DFT results

r2SCAN+rVV10 gives the etch step (*O)SiF3 + HF(g) + iPrOH(g) → *OH + CH3(CH(CH3)(OH))(g) + SiF4(g) (HF breaking the last Si-O back bond, with iPrOH as the proton's relay; once the site has reacted with 1 HF) on α-quartz SiO2(0001) with 9.7 geminal silanols per nm² (1.44 nm² cell) (remark: this method missed its lab check on barriers) an activation barrier (from the adsorbed state) of 1.07 eV, a transition-state energy (relative to the separated reactants) of -0.43 eV, a reverse barrier (from the adsorbed products) of 0.49 eV and an overall barrier (largest rise from any state to a later one, desorption included) of 1.28 eV. DFT (r2SCAN) gives an extra Co atom in amorphous SiO2 with one OH group to six Si (charge 0, mean over cells) (remark: the glass is a bond-switching model) a Bader charge of Co (at the start of migration) of 1.26 e, a net spin moment (at the start of migration) of 3 μB, a distance from Co to its nearest atom (at the start of migration) of 1.74 Å and a strain energy of the glass (at the start of migration) of 6.77 eV. PBEsol (partly with r2SCAN force constants) + T-matrix and Boltzmann transport gives a substitutional W impurity at the C site (W(C)) in 4H-SiC (P63mc, #186) (4H structure at 300 K, W relaxed to an interstitial-like position next to the vacant hexagonal carbon site, defect charge +2, 1×10²⁰ defects per cm³, relaxation time approximation excluding scattering by free carriers) (remark: the same calculation in r2SCAN missed its lab check on dopants that give free carriers; the defect's scattering is probably a little low; from a small supercell, whose images affect the defect strongly) a phonon frequency (below which 50% of the heat is carried) of 2.6 THz and a phonon mean free path (below which 50% of the heat is carried) of 130 nm. LAK on r2SCAN geometries predicts that an O atom (bonded to 2 In and 1 Zn at 1.98 to 2.12 Å) in In-Ga-Zn oxide (amorphous, 3:2:1 metal atomic ratio) (pristine structure from quench run 5) (remark: such values missed their lab check; a learned potential made the glass) has a quadrupole coupling C_Q of ¹⁷O of -3.53 MHz. DFT (r2SCAN) predicts that B on Ga's site next to Mn on Ga's site in wurtzite GaN (P63mc) (charge +1, C1 symmetry, local vibrational mode: the 3rd highest of 10) (remark: may lie within the host's longitudinal optical band) has a share of the mode's kinetic energy (on the defect's B) of 0.35, a share of the mode's kinetic energy (on an N 1.65 Å from the defect's B, the higher in share of 2 such) of 0.14, a share of the mode's kinetic energy (on an N 1.67 Å from the defect's B) of 0.14, a share of the mode's kinetic energy (on an N 1.65 Å from the defect's B, the lower in share of 2 such) of 0.04 and an angle of the motion from the c axis (for the defect's B) of 79 degrees. DFT (r2SCAN) gives an O atom (bonded to 1 In and 3 Zn; 3.71 Å from the defect) at interstitial H (charge +1; as a hydroxyl; nearest metals Zn at 2.4 Å, Ga at 2.7 Å, Zn at 2.8 Å, Ga at 2.8 Å and Zn at 2.9 Å) in a-InGaZnO4 at a low density of 5.53 g/cm³ (remark: not checked against measurements; a learned potential made the glass; without the cell's charged background, about 0.2 eV higher per unit of positive charge; with the core hole its sign may differ) an initial-state O 1s binding-energy shift (relative to its element's mean in the defect-free film) of -0.29 eV and an initial-state O 1s binding-energy shift (relative to the same atom without the defect) of 0.05 eV. HSE06 on r2SCAN geometries gives an O atom (bonded to 4 In; 2.68 Å from the defect) at an O vacancy (charge +2; the missing O was bonded to 4 In; nearest metals In at 2.4 Å, In at 2.4 Å, In at 2.4 Å, In at 2.5 Å and In at 3.1 Å) in am-In2O3 (remark: such values missed their lab check; a learned potential made the glass) a quadrupole coupling C_Q of ¹⁷O of 1.90 MHz. hybrid DFT (HSE06) predicts that P_S in freestanding 1L MoS2 (2H phase, biaxial strain ε = +4%) (remark: such sites, shapes and spins missed their lab check) has a distance from the P atom to its nearest neighbour, Mo (charge -1) of 2.46 Å and a Bader charge of the P atom (charge -1) of -0.46 e. transition-state theory on RPBE//r2SCAN+rVV10 predicts that the reaction NH3(g) + C2H5* → NH2* + C2H6(g) (exchange with a surface group; the molecule's H atom bonds to the surface group's C atom, and the rest of the molecule stays on the surface) at a surface In atom on otherwise H-covered InN(0001) (H on three top atoms in four, a neighbouring In bears H, 1.30 nm² cell) (remark: not checked against measurements) has a log10 of the rate of crossing the barrier in s⁻¹ (from the gas at 1 Torr, per free site, 400 °C) of -0.9, a log10 of the rate of crossing the barrier in s⁻¹ (from the gas at 1 Torr, per free site, 550 °C) of -0.3, a log10 of the rate of crossing the barrier in s⁻¹ (from the gas at 1 Torr, per free site, 700 °C) of 0.1, a log10 of the rate constant of crossing the barrier in s⁻¹ (from the adsorbed state, 400 °C) of 2.9, a log10 of the rate constant of crossing the barrier in s⁻¹ (from the adsorbed state, 550 °C) of 4.5 and a log10 of the rate constant of crossing the barrier in s⁻¹ (from the adsorbed state, 700 °C) of 5.7. PBEsol on r2SCAN geometries gives the O recoil in HfO2 (monoclinic (baddeleyite), β = 99° with a < b < c, 3-coordinated by Hf, N = 192, T = 0 K, recoil direction d = [1 -0.98 0.34], 17° from the direction to a bonded neighbour, 0.6 Å miss distance from the Hf atom 2.0 Å ahead, one trajectory, recoil energy 42.8 eV) (remark: not checked against measurements) an energy stored in the relaxed damage of 4.84 eV. r2SCAN with HSE06 band edges gives an Au interstitial defect (Au(i)) in FeSi-type RuSi (P213, #198) (dopant-favourable growth limit, μ_Au − μ_Au(elemental) = 0 eV) (remark: an unsure finite-size correction; a lower state may be missing; not checked against measurements) a formation energy with Fermi level at valence band top (charge +1) of 6.41 eV, a formation energy with Fermi level at valence band top (charge 0) of 6.78 eV, a formation energy with Fermi level at valence band top (charge -1) of 7.27 eV and a formation energy with Fermi level in mid gap of 6.78 eV. r2SCAN+rVV10 predicts that polar orthorhombic Hf0.5Zr0.5O2 (space group 29) with cation-site Ba at 3.12% and compensating O vacancies on 1.56% of the O sublattice (εxx = εyy = 0% referred to the polar phase's (001) plane, this phase's own lowest-energy orientation, one SQS realization, Zr16Hf15BaO63) has an effective coordination number of O of 3.3 and a mean bond length of O of 2.136 Å.